Simulation summary

YF3(101)/CdCl2(0001) stack by r2SCAN+rVV10 with HSE06 band edges => VBO (YF3 − CdCl2) -1.87 eV, CBO (YF3 − CdCl2) 3.58 eV
Sr0.5Pb0.5TiO3/NaSbO3 interface, pseudomorphic on SrTiO3(001) by a dielectric-dependent hybrid + spin-orbit coupling (remark: this method failed a lab check: barrier for electrons) => CBO (NaSbO3 − Sr0.5Pb0.5TiO3) -1.22 eV
Fm-3m CaTe(100) on Pnma SrCaSn(100) by r2SCAN+rVV10 with HSE06 band edges => VBO (CaTe − SrCaSn) -1.87 eV, CBO (CaTe − SrCaSn) -0.469 eV
Ca(100)/YSb(100) interface by r2SCAN+rVV10 => separation work 1.05 J/m2, shortest interatomic distance across the interface 3.03 Å, Φ(Ca) − Φ(YSb) -1.23 eV
Al13Ti3O21 [P-3, No. 147] by DFT (r2SCAN) => bulk elastic modulus 237 GPa
R-3m CdCl2(0001) on P63mc ZnO(0001)A by r2SCAN+rVV10 => separation work 0.751 J/m2, shortest interatomic distance across the interface 2.08 Å, interface dipole potential -0.425 eV
TiWC2 [P63/mmc, No. 194] by DFT (r2SCAN) => volume 10.1 Å³/atom
monolayer MoTe2 on Ru(10-11) by r2SCAN+rVV10 => unrelaxed work of separation W_sep 1.76 J/m2, interface distance d 2.29 Å, contact work function 5.06 eV, VL shift on addition of the two-dimensional layer -0.657 eV
inverse spinel Zn2SnO4 [P4122, No. 91], partner: Pt(111) by a learned potential, on a structure that it relaxed and DFT didn't => interfacial work of adhesion to (111)-oriented platinum, with both relaxation and energies from an ML potential rather than DFT 1.11 J/m2, wetting ratio with the platinum (111) surface predicted by a machine-learning force field on a geometry optimised by that force field and not by DFT 0.25, interfacial energy γ_int against Pt(111) computed and optimized with a machine learning interatomic potential without DFT optimization 2.45 J/m2
Li2ZrF6(10-10)/TiO2(100) [P42/mnm] interface by r2SCAN+rVV10 => separation work 0.309 J/m2, shortest interatomic distance across the interface 1.98 Å, interface dipole potential -0.101 eV
InGaAs (93.75% In)/AlSb interface, pseudomorphic on In0.875Al0.125As(001) by HSE06 + spin-orbit coupling => CBO (AlSb − In0.9375Ga0.0625As) 1.29 eV, VBO (In0.9375Ga0.0625As − AlSb) -0.277 eV, calculated Eg(In0.9375Ga0.0625As) 0.322 eV, calculated Eg(AlSb) 1.33 eV
Ta2Se3(10-1)/hexagonal GaN(10-10) interface by r2SCAN+rVV10 (remark: this method failed a lab check: work of separation) => separation work 0.567 J/m2
Fe5Co4Al [P4/mmm, No. 123], compare: mixture by RPBE => volume V from the Hammer–Hansen–Nørskov functional (RPBE) 11.99 Å³/atom, energy of formation E_f at the RPBE level -0.136 eV per atom, largest magnetic moment on any atom in GGA-RPBE 2.87 μB
AcCoSi [P213, No. 198] by DFT (r2SCAN) => bulk elastic modulus 92 GPa
Ag(100)/ZnF2(110) interface by r2SCAN+rVV10 => shortest interatomic distance across the interface 2.52 Å, interface dipole potential -0.774 eV
TaAs(101)/GaSb(110) stack by r2SCAN+rVV10 with HSE06 band edges (remark: this method failed a lab check: a barrier's change between two metals on one substrate) => Schottky barrier to the conduction band 0.229 eV, Schottky barrier to the valence band 0.386 eV
ordered Ir2ZnGa0.5Al0.5 [P4/mmm, No. 123] by DFT (PBEsol) => modulus of elasticity in shear 114 GPa, modulus of elasticity 295 GPa
Fm-3m SrO(100) on I4/mmm BaO2(001) by r2SCAN+rVV10 with HSE06 band edges => VBO (SrO − BaO2) -0.258 eV, CBO (SrO − BaO2) 0.660 eV
Rh(001)/ZrO2(210) (polar orthorhombic hafnia structure) interface by r2SCAN+rVV10 => interface spacing 1.64 Å
YP(100)/BaSnO3(100) interface by r2SCAN+rVV10 => shortest interatomic distance across the interface 2.49 Å, interface dipole potential 0.265 eV
ZnO(10-10)/ferroelectric orthorhombic HfO2(100) interface by r2SCAN+rVV10 => separation work 1.64 J/m2, shortest interatomic distance across the interface 1.96 Å, interface dipole potential -0.661 eV
MoAl3 [Immm] by DFT (r2SCAN) => first-step mass gain due to Mg uptake 68.7 %
β-Al0.5In0.25Ga1.25O3/β-(Al0.75Ga0.25)2O3 interface, pseudomorphic on β-Al0.75Ga1.25O3(−201) by a dielectric-dependent hybrid + spin-orbit coupling => CBO (β-(Al0.75Ga0.25)2O3 − β-Al0.5In0.25Ga1.25O3) 1.00 eV, calculated Eg(β-Al0.5In0.25Ga1.25O3) 5.25 eV, calculated Eg(β-(Al0.75Ga0.25)2O3) 6.86 eV
KBr(110)/RbHoSe2(10-14) stack by r2SCAN+rVV10 with HSE06 band edges (remark: 4f levels left out) => VBO (KBr − RbHoSe2) -1.93 eV, CBO (KBr − RbHoSe2) 1.02 eV